When a two-dimensional (2D) nanosheet of PbGeI4 in C2/m (N = 2 layers) is calculated with r²SCAN+rVV10, the computed band gap is 2.48 eV.

We ran HSE06 on neutral Mg_Au (4-fold site) in Sr2MgAu3Al4 in P-4m2 (supercell of 30 atoms) and found that its average DOS within approximately ±0.4 eV of the Fermi level is 0.414 states/eV per atom.